With r2SCAN, we obtain for monoclinic Cu$_{2}$Ni$_{3}$Se$_{8}$ (C2/m) a field gradient Vzz (Cu) of -3.54 ×10²¹ V/m², a field gradient's asymmetry (Cu) of 0.11, a quadrupole coupling size (Cu) of 18.8 MHz and a highest NQR line (Cu) of 9.43 MHz.
With r²SCAN+rVV10, we obtain for tetragonal KBa$_{2}$AsO (P4/mmm) an electron mass (in the ab plane) of 0.49 m_e and an electron mass (along c) of 0.13 m_e.
Calculations on tetragonal LaY$_{2}$SnN (P4/mmm) with r2SCAN yield a field gradient Vzz (La) of -22.8 ×10²¹ V/m², a field gradient's asymmetry (La) of 0.00, a quadrupole coupling size (La) of 113 MHz, a highest NQR line (La) of 24.3 MHz, a field gradient Vzz (Y) of -18.0 ×10²¹ V/m² and a field gradient's asymmetry (Y) of 0.04.
Calculations on tetragonal antimony(III) fluoride (P4/nmm) with r²SCAN shifted to the HSE06 gap+SOC yield an onset of direct absorption at 1 per μm of 4.23 eV, a calculated onset above band gap of 0.00 eV, an onset of direct absorption at 10 per μm of 4.67 eV, a direct absorption at 589 nm of 0.00 per μm and an efficiency of an ideal solar cell 0.5 μm thick by direct absorption of 0.0 %.
Calculations on orthorhombic UZr$_{2}$F$_{11}$ (Ibam) with HSE06 yield a sizes of the largest moments within atomic spheres (U) of 2.55 μB.
With r2SCAN, we obtain for tetragonal Rh$_{2}$UO$_{6}$ (P4$_{2}$/mnm) a shear modulus of 66.0 GPa, a Young's modulus of 180 GPa, a Poisson ratio of 0.37, a density of 8.43 g/cm³, a hydrostatic bulk modulus of 222 GPa and a universal anisotropy index of 2.8.
Calculations on ScZrV2Sb2 (I4mm) with r2SCAN yield a volume of 20.0 Å³ per atom.
With r2SCAN, we obtain for hexagonal ZrAgIn (P6$_{3}$/mmc) a plasma frequency of 4.41 eV, a rms Fermi velocity of 4.54 ×10⁵ m/s, a resistivity times mean free path of 12.1 ×10⁻¹⁶ Ω m², a lowest plasma frequency of 2.74 eV, a highest plasma frequency of 6.58 eV and a resistivity times mean free path along best axis of 5.47 ×10⁻¹⁶ Ω m².
With r2SCAN, we obtain for Zr3MnGa3Ge2 (P-62m) a resistivity times mean free path along worst axis of 51.2 ×10⁻¹⁶ Ω m².
With r2SCAN, we obtain for orthorhombic CaYAuSi$_{3}$ (Fmmm) a reflectance (450 nm) of 45 %, a reflectance (550 nm) of 48 %, a reflectance (633 nm) of 45 % and a reflectance (650 nm) of 44 %.
Calculations on monoclinic BiInS$_{3}$ (P2$_{1}$/m) with r²SCAN+rVV10 yield an elastic constant (C44) of 26.6 GPa, an elastic constant (C55) of 14.4 GPa, an elastic constant (C66) of 23.9 GPa, an elastic constant (C15) of -10.8 GPa, an elastic constant (C25) of -2.4 GPa and an elastic constant (C35) of -12.5 GPa.
Calculations on orthorhombic La$_{3}$Sb$_{2}$P (Fddd) with r²SCAN+rVV10 yield a field gradient Vzz (P) of 0.27 ×10²¹ V/m² and a field gradient's asymmetry (P) of 0.81.
Calculations on orthorhombic CsLi$_{2}$Cl$_{2}$F (Cmcm) with r²SCAN+rVV10 yield an electrons per atom (filled shells, Cs 5p) of 6.0, a band centre from the valence band top (filled shells, Cs 5p) of -5.68 eV, an electrons per atom (filled shells, Cl 3p) of 5.8, a band centre from the valence band top (filled shells, Cl 3p) of -0.62 eV, an electrons per atom (filled shells, F 2p) of 5.9 and a band centre from the valence band top (filled shells, F 2p) of -2.92 eV.
Calculations on rhombohedral YScAu$_{4}$Zn$_{2}$ (R-3m) with r2SCAN yield a width of hyperbolic range of 0.00 eV and a mean interband ε2 from 800 to 2500 nm of 29.
Calculations on monoclinic Ca$_{4}$Ag$_{5}$Sn$_{3}$ (Cm) with r2SCAN yield a states at Fermi level with spin-orbit coupling of 0.31 per eV per atom.
With r2SCAN, we obtain for Pt6WV (P-6m2, #187) a net magnetic moment of 0.00 μB per atom.
With r²SCAN+rVV10, we obtain for TlLa2AgS4 (Cmcm) an energy above hull of 29 meV/atom, a cohesive energy of 4.96 eV/atom, a density of 5.60 g/cm³ and a formation energy with spin-orbit coupling of -1.652 eV/atom.
Calculations on tetragonal La$_{2}$MgZrO (P4/mmm) with r2SCAN yield a colour CIELAB (L*) of 82, a colour CIELAB (a*) of -4, a colour CIELAB (b*) of 2 and a colour CIELAB (C*) of 5.
Calculations on monoclinic TlCoNbSe$_{3}$ (P2$_{1}$/m) with r2SCAN yield a band centre from the valence band top (filled shells, Nb 4d) of -3.22 eV, an electrons per atom (filled shells, Se 4p) of 4.5 and a band centre from the valence band top (filled shells, Se 4p) of -3.70 eV.
With r2SCAN, we obtain for monoclinic Zr$_{2}$Ag (C2/m) a nearest neighbours (Ag–Ag) of 2.93 Å and a nearest neighbours (Zr–Ag) of 2.95 Å.
With r2SCAN, we obtain for Ti3InO (Pm-3m) a nearest neighbours (Ti–O) of 2.10 Å and a nearest neighbours (Ti–In) of 2.97 Å.
Calculations on monoclinic Tl$_{3}$Cu$_{3}$Ta$_{2}$S$_{8}$ (C2) with HSE06 yield a calculated band gap of 2.62 eV.
With r2SCAN, we obtain for hexagonal Pt$_{2}$InSb (P-6m2) an electrons per atom (filled shells, Pt 5d) of 9.0, a band centre from the Fermi level (filled shells, Pt 5d) of -3.63 eV, an electrons per atom (filled shells, In 5s) of 1.2, a band centre from the Fermi level (filled shells, In 5s) of -6.00 eV, an electrons per atom (filled shells, In 5p) of 2.0 and a band centre from the Fermi level (filled shells, In 5p) of -3.70 eV.
With r2SCAN, we obtain for CaPd2Al3 (P6/mmm) an interband ε2 (0.5 eV) of 105, an interband ε2 (0.75 eV) of 67, an interband ε2 (1 eV) of 38, an interband ε2 (1.25 eV) of 27, an interband ε2 (1.5 eV) of 21 and an interband ε2 (2 eV) of 9.5.
Calculations on tetragonal Bi$_{3}$Ni$_{18}$AsS$_{16}$ (I4/mmm) with r2SCAN yield a mean Bader basin volume (Bi) of 21.9 Å³, a mean Bader basin volume (Ni) of 10.9 Å³, a mean Bader basin volume (As) of 17.0 Å³ and a mean Bader basin volume (S) of 17.7 Å³.
Calculations on monoclinic CsPd(SO$_{4}$)$_{2}$ (C2/m) with r2SCAN yield a calculated least direct gap of 0.88 eV.
With r²SCAN+U+rVV10 shifted to the HSE06 gap, we obtain for TlVHCl6 (P1) a refractive index at 589 nm (at 31° from a) of 2.01, a refractive index at 589 nm (at 39° from c) of 2.05 and a refractive index at 589 nm (at 28° from b) of 2.09.
Calculations on orthorhombic Ga$_{3}$Al$_{11}$ (Immm) with r2SCAN yield an interband ε2 (3 eV) of 8.6 and an interband ε2 (5 eV) of 1.6.
With r²SCAN+rVV10, we obtain for monoclinic LaY$_{2}$ScTe$_{4}$ (P2/m) a reflectance (450 nm) of 14 %, a reflectance (550 nm) of 18 %, a reflectance (633 nm) of 35 % and a reflectance (650 nm) of 38 %.
With r2SCAN, we obtain for βII-lithium zinc silicate a field gradient Vzz (Li) of -0.061 ×10²¹ V/m², a field gradient's asymmetry (Li) of 0.51, a quadrupole coupling size (Li) of 0.059 MHz, a highest NQR line (Li) of 0.031 MHz, a field gradient Vzz (Zn) of 2.31 ×10²¹ V/m² and a field gradient's asymmetry (Zn) of 0.99.
Calculations on triclinic ZnGaAlTeSe$_{3}$ (P1) with r²SCAN+rVV10 yield a distance to the next valence band of 0.17 eV.
With r2SCAN, we obtain for tetragonal YZrCu$_{4}$ (P4/mmm) an electrons per atom (filled shells, Y 4d) of 2.5, a band centre from the Fermi level (filled shells, Y 4d) of -2.31 eV, an electrons per atom (filled shells, Zr 4d) of 3.3, a band centre from the Fermi level (filled shells, Zr 4d) of -2.35 eV, an electrons per atom (filled shells, Cu 3d) of 9.7 and a band centre from the Fermi level (filled shells, Cu 3d) of -3.30 eV.